Simulation summary

With rVV10, we obtain for a neutral Mo vacancy (site 3 of 3) in TaMo3Se6Te2 (P1) (24-atom cell, from the pure elements) an E_f of 3.45 eV. Calculations on InYMg (No. 157) with DFT (LDA) yield a density of states within about 0.4 eV of the Fermi energy of 0.327 states/eV per atom. With DFT-PBEsol, we obtain for GaO (P41212) a computed E_g of 3.56 eV. With DFT-r2SCAN, we obtain for the (11-20) surface of Pt3Ni (R-3m) (8.2 Å film) a net magnetic moment μ of 0.55 Bohr magnetons per atom. Calculations on ordered LaIn₀.₅Ga₀.₅O₃ (No. 14) with DFT-PBEsol yield a heat of formation of -2.70 eV/atom. Calculations on a neutral Fe vacancy (V_{Fe}) in FeBe₁₂ (No. 139) (52-atom simulation cell, Be-rich chemical potentials) with DFT-HSE06 (remark: doubtful: it includes the strain energy of another functional's geometry) yield an E_f of 2.76 eV. Calculations on a Mn-for-Mo substitution (Mn_{Mo}) in 2H-molybdenum ditelluride (1 of 8 replaced) with DFT-r2SCAN yield a total spin moment per cell of 1 μ_B and a largest atomic spin magnetic moment of 3.193 μ_B. With r2SCAN+D3(BJ), we obtain for Te substituting for Se (next to 3 Mo) in NbMo3S4Se4 (Pmm2) (1 in 8) an energy of substitution of 0.68 eV. With DFT-HSE06, we obtain for ScPd6PbGe (P-6) a computed E_g of 0.00 eV. Calculations on a (001) slab of AgMgCl₃ (No. 11) (t_film = 17.7 Å) with HISS yield a computed E_g of 4.66 eV. Calculations on Nb2VMo (Fm-3m) with BLYP yield a density of states within about 0.2 eV of the Fermi energy of 1.246 states/eV per atom and a mean Fermi velocity ⟨v_F⟩ of 4.894 10⁵ m/s. With revTPSS, we obtain for ordered IrSbSe₀.₅S₀.₅ (No. 4) a computed E_g of 1.30 eV.